{"formula": "Lu₄Te₃S₃", "sg": "Pm", "xc": "vdW-DF2", "remark": "doubtful: the cell and its end members may not have kept one structure", "alloy formation enthalpy from the P21/m parent compounds Lu₂Te₃ and Lu₂S₃ [meV atom⁻¹]": 33.91}